First-principles data

HSE06 gives the complex formed by a F-on-O substitution and a Sc-on-Hf substitution in ordered Hf₀.₅Zr₀.₅O₂ (No. 7) (polar orthorhombic phase, Hf and Zr in alternate (001) planes, charge +1, spin 1/2, on the O site with 2 Hf and 1 Zr at a mean 2.11 Å, about C1 symmetry, nucleus: F with 1 Sc at 2.15 Å, 1 Hf at 2.26 Å and 1 Zr at 2.27 Å, part of the defect, 2.95 Å from the atom with the most spin) (remark: a lower, rearranged state exists; in a test radical the isotropic part was over 25% off the all-electron value) a ¹⁹F principal hyperfine coupling constant (smallest in magnitude) of 1.30 MHz, a principal value of A(¹⁹F) with the second-largest magnitude of -4.04 MHz, a largest-magnitude principal value of the ¹⁹F hyperfine tensor of -4.96 MHz and a core contribution to the ¹⁹F Fermi-contact hyperfine coupling of 0.22 MHz.